Computed values

* Cu2MoO4 (C2/c), (11-1) surface, on: cation: r2SCAN+U energy of adsorption of CO at a metal or metalloid ion site -0.68 eV, energy of adsorption of H2O at a metal or metalloid ion site -0.58 eV, relative energy of adsorption ΔEad(CO) − ΔEad(H2O) at a surface metal or metalloid ion -0.10 eV